First-principles data

We ran r²SCAN on the Zr-Ni-Zn compound Zr2Ni15Zn2 (space group R-3m, #166) and found that its local magnetic moment on Zr is -0.09 μB.

We ran r²SCAN on chromium ruthenium arsenide (CrRuAs2) (space group Pmn21, #31) and found that its local magnetic moment on Cr is 2.74 μB and its local magnetic moment on Ru is 0.04 μB.

When neptunium tin bromide (NpSnBr5) (space group P21/m, #11) is calculated with r2SCAN+rVV10, the local magnetic moment on Np is 3.72 μB.

We ran r²SCAN on the La-Co-Rh-Pt compound La8CoRh2Pt (space group P2/m, #10) and found that its local magnetic moment on Co is 0.16 μB.

When Ba2NiReO6 (six-layer hexagonal, P3m1) is measured, the ordered moment is 1.6 μB (for Ni, along c, neutron powder diffraction). We ran r2SCAN+U on barium nickel rhenium oxide (Ba2NiReO6) (space group Fm-3m, #225) and found that its local magnetic moment on Ni is 1.75 μB, its local magnetic moment on Re is 0.49 μB and its local magnetic moment on O is 0.05 μB.

When the Pt-Ni-Al compound Pt2NiAl (space group Fm-3m, #225) is calculated with r²SCAN, the local magnetic moment on Pt is -0.03 μB and the local magnetic moment on Ni is 0.53 μB.

When francium chromium nitride (FrCrN2) (space group Fd-3m, #227) is calculated with r²SCAN, the local magnetic moment on Cr is 1.04 μB and the local magnetic moment on N is -0.17 μB.

We ran r²SCAN on the Ti-Pt-Bi compound Ti4PtBi2 (space group I4/mcm, #140) and found that its local magnetic moment on Ti is 0.78 μB, its local magnetic moment on Pt is 0.05 μB and its local magnetic moment on Bi is -0.08 μB.

We ran r2SCAN+U on strontium iron fluoride (Sr2FeF6) (space group P21/c, #14) and found that its local magnetic moment on Fe is 3.41 μB.

When thorium cobalt silicide (ThCo9Si2) (space group I41/amd, #141) is calculated with r²SCAN, the local magnetic moment on Th is -0.24 μB and the local magnetic moment on Si is -0.07 μB.

We ran r²SCAN on the Mn-Pd-In compound MnPd6In5 (space group Cmmm, #65) and found that its local magnetic moment on Mn is 4.27 μB.

We ran r2SCAN+rVV10 on C22H30CoN12O8 (space group P-1, #2) and found that its local magnetic moment on Co is 2.61 μB.

We ran r²SCAN on actinium iron cobalt boride (AcFeCoB2) (space group I-4m2, #119) and found that its local magnetic moment on Fe is 0.76 μB, its local magnetic moment on Co is -0.41 μB and its local magnetic moment on B is -0.03 μB.

We ran r²SCAN on the Sc-Zr-Co compound ScZr2Co3 (space group P4/mmm, #123) and found that its local magnetic moment on Sc is -0.29 μB and its local magnetic moment on Zr is -0.27 μB.

When the Ni-Pd compound NiPd4 (space group I4/mmm, #139) is calculated with r²SCAN, the local magnetic moment on Ni is 1.11 μB.

We ran r2SCAN+U on CaCrF5 (space group P212121) and found that its local magnetic moment on Cr is 2.37 μB.